the reaction SiHF2* → SiF2* + H* on Si-terminated tetragonal WSi2(112) was studied in optB88-vdW//rev-vdW-DF2 (remark: the same calculation in rev-vdW-DF2 missed its lab check), where its activation barrier relative to the adsorbed reactant equals 0.68 eV.
Within PBEsol on HSE06 geometries, Au on Si's site next to interstitial F in diamond cubic Si (Fd-3m) (charge +1, spin 1/2, about Cs symmetry, nucleus: Si with 3 Si at 2.33 to 2.36 Å and 1 Au at 2.44 Å, 4.18 Å from the atom with the most spin, mean of 2 alike) (remark: rough, as it's sensitive to the k-mesh; the isotropic part lacks core polarization) is found to have a ²⁹Si isotropic hyperfine coupling constant of -17.0 MHz and a silicon-29 dipolar hyperfine coupling constant (A∥ − A_iso)/2 of -7.06 MHz.
NH3 adsorbed on the Si-terminated C54 TiSi2(111) surface was studied in rev-vdW-DF2, where its smallest bond length between N of the adsorbate and Ti of the surface equals 2.37 Å and its length of the longest N-H bond within the adsorbed species equals 1.03 Å.
A C_O-C_O pair in alpha-quartz silicon(IV) oxide (charge -1, spin 1/2, about C1 symmetry, nucleus: Si with 3 O at 1.63 to 1.66 Å and 1 C at 1.81 Å, 1.81 Å from the atom with the most spin) was studied in DD-PBE0 on HSE06 geometries, where its ∫(ρ↑ − ρ↓) dV over the atom's Voronoi cell equals 0.044 electrons.
The reaction AlMe3 → AlMe2* + Me* (AlMe3 = trimethylaluminium) at a full inhibitor layer of (dimethylamino)trimethylsilane (bound by SiMe3(NMe2) + H* → SiC3H9* + C2H7N; 2.7 per nm²), less one molecule per cell, on amorphous Al2O3 film surface with an areal OH density of 7.2/nm² (1.11 nm² cell) was studied in ωB97M-V//r²SCAN+rVV10 (remark: not checked against measurements; one patch of a glass that a learned potential made; the slab has a lower form), where its ΔE, separated reactants → adsorbed products equals -0.10 eV.
the gas-phase dissociative electron attachment e⁻ + MoH(CO)2 → Mo(CO)2⁻ + H was studied in PBE0-D3(BJ)//ωB97X-D3(BJ) (remark: not checked against measurements), where its thermodynamic threshold (T = 0 K) equals 1.43 eV.
an overlayer of C6H6 on Al-terminated Al3Ti(110) (1.87 nm² cell) was studied in RPBE//rev-vdW-DF2 (remark: not checked against measurements; at best metastable in rev-vdW-DF2; a forced packing, past saturation), where its average binding energy per adsorbate at 4.3 per nm², with negative meaning bound equals 2.42 eV.
Within HISS, Re_Hf in monoclinic hafnium(IV) oxide (net spin 1 μB at charge -4 and 0 μB at charge -5) (remark: an unsure charge correction; this method missed its lab check) is found to have a transition level ε(5−/4−) measured from the VBM of 5.94 eV and a transition level ε(5−/4−) measured down from the CBM of 0.64 eV.